Calculated properties

crystal	symmetry	case	method	remark	result	expt.
KNaMg2As2	Pmm2	Si substituting for As (site 2 of 2), under -1.5% of biaxial strain in the (100) plane, 1 in 8	WC	-	calculated largest spacing between adjacent energy levels near the Fermi level 0.906 eV; calculated energy gap between occupied and unoccupied states 0.000 eV	-
Ag3O4	P2_1/c	(010) surface, 4.6 Å thick film	GGA-PBE	-	WF 6.37 eV	-
Cd6SeS5	P31m	-	PET-OMAD-S (machine-learned potential)	-	modulus of rigidity (Hill average) 16.13 GPa; modulus of elasticity (Hill average) 44.35 GPa; maximum phonon frequency at Γ (simulation cell) 291.2 cm⁻¹; alloy formation enthalpy from the P63mc parent compounds CdSe and CdS 1.685 meV atom⁻¹; νH 0.374; polycrystalline longitudinal sound velocity 4.009 km/s	-
ThCr2Si2-type BaRu2As2	-	(101) surface, 11.8 Å thick film	r²SCAN	-	D(E) averaged from about 0.2 eV below to about 0.2 eV above EF 0.580 states/eV per atom	-
ordered Al0.875In0.125N	P3m1	-	PET-OMat-S (machine-learned potential)	-	mean atomic volume 11.2 Å³/atom	-
Mg9Te8S	R3m	distant dopant pair	r²SCAN	-	a-axis lattice constant 13.53 angstrom; length of lattice vector c 22.00 angstrom; d_min(S–S) 7.316 angstrom	-
bcc In	-	(001) surface, 13.3 Å thick film	GGA-PBEsol	doubtful: it includes the strain energy of another functional's geometry	surface energy σ 0.58 J/m^2	In (I4/mmm): mean surface energy 0.674 J/m² (high temperature, near melting point)
Sn2SiGe3	Cm	(010) surface, film thickness: 6.3 Å, termination: H	GGA-PBEsol	-	calculated VBM–CBM gap 1.16 eV	-
LiRhAl2	Fm-3m	(110) surface, 12.7 Å thick film	r²SCAN	-	D(E) averaged from about 0.2 eV below to about 0.2 eV above EF 0.369 states/eV per atom	-
HfNbS4	-	Va_S⁰ center (next to 2 Hf and 1 Nb) in a sheet, supercell of 36 atoms at an in-plane biaxial strain of +1%, chemical potentials of the pure elements	LDA	doubtful: it includes the strain energy of another functional's geometry	formation enthalpy 2.69 eV	-
Ta2VC3	P-3m1	(10-10) surface, 8.1 Å thick film	revPBE	-	D(E) averaged from about 0.2 eV below to about 0.2 eV above EF 0.402 states/eV per atom	-
ordered Mg0.5Cd0.5S	R3m	(11-20) surface, 4.1 Å thick film	LDA	-	E_vac − E_CBM 3.87 eV	-
Bi-I	-	(11-20) surface, 9.2 Å thick film	GGA-PBE	-	average nearest-neighbour interatomic distance 3.065 angstrom; geometric slab thickness excluding atomic radii 6.699 angstrom; minimum interatomic distance 3.065 angstrom	-
Ti2CN	P4/mmm	+1% biaxial strain in the (001) plane	GGA-PBEsol	-	a-axis lattice constant 3.033 angstrom; length of lattice vector c 4.234 angstrom	-
B3 AlSb	-	-	GGA-PBEsol	-	calculated largest spacing between adjacent energy levels near the Fermi level 1.167 eV; calculated energy gap between occupied and unoccupied states 1.167 eV	band gap 1.58 eV (indirect)
FeCoSi4	R-3m	-	GGA-PBE	-	D(E) averaged from about 0.4 eV below to about 0.4 eV above EF 0.575 states/eV per atom	-